First-principles data

At the DFT (LDA) level, BeCu2SnTe4 (beryllium copper tin telluride) in I-42m (remark: doubtful: it includes the strain energy of another functional's geometry) shows a formation energy from the elements of -0.11 eV atom⁻¹. At the DFT (r2SCAN) level, the Y-Pt-Pd-Al compound Y2Pt3PdAl2 in P3m1 shows a formation energy from the elements of -1.21 eV atom⁻¹. At the MACE-MPA-0 (machine-learned potential) level, Rb2Ag2ThO4 (rubidium silver thorium oxide) in C2/m shows a formation energy from the elements of -1.82 eV atom⁻¹. At the hybrid DFT (HSE06) level, CuAg2SnSe4 (copper silver tin selenide) in I-4 (remark: doubtful: it includes the strain energy of another functional's geometry) shows a formation energy from the elements of -0.26 eV atom⁻¹. According to DFT (LDA), LiCuGa2Se4 (lithium copper gallium selenide) in I-4 (remark: doubtful: it includes the strain energy of another functional's geometry) has a formation energy from the elements of -0.66 eV atom⁻¹. At the DFT (PBEsol) level, the Mg-Cu-Ga compound Mg6CuGa2 in P-62m shows a formation energy from the elements of -0.12 eV atom⁻¹. At the r2SCAN+SOC level, TiVAl2 in P4/mmm shows a formation energy from the elements of -0.36 eV atom⁻¹. At the BEEF-vdW level, MnScAlS2Se2 in P1 shows a formation energy from the elements of -1.12 eV atom⁻¹. According to DFT (r2SCAN), the Sr-Cu-Al compound SrCu2Al in P6_3/mmc has a formation energy from the elements of -0.26 eV atom⁻¹. At the DFT (PBEsol) level, K2CdSiSe4 in I-42m shows a formation energy from the elements of -0.72 eV atom⁻¹. According to r2SCAN+rVV10, AuCu6Ge in P-6m2 has a formation energy from the elements of -0.02 eV atom⁻¹. According to PET-MAD-S 1.6 (machine-learned potential), the Sc-Pt-Al compound ScPt3Al2 in P4/mmm has a formation energy from the elements of -1.14 eV atom⁻¹. At the vdW-DF-C09 level, TiTa2SiC4 in P3m1 (remark: doubtful: it includes the strain energy of another functional's geometry) shows a formation energy from the elements of -0.08 eV atom⁻¹. At the DFT (PBEsol) level, Na2S3 (disodium trisulfide) in Fdd2 shows a formation energy from the elements of -0.67 eV atom⁻¹. Experimentally, Na2S3 (phase not stated) has a formation enthalpy of -103.4 kcal/mol (298 K). At the DFT (r2SCAN) level, Al5N2PSbAs in Cm (remark: doubtful: it relaxed to a cell whose proportions differ from the given one's by over 8%) shows a formation energy from the elements of -0.61 eV atom⁻¹. At the MS-PBEl level, SrGa3Si in I4mm shows a formation energy from the elements of -0.31 eV atom⁻¹.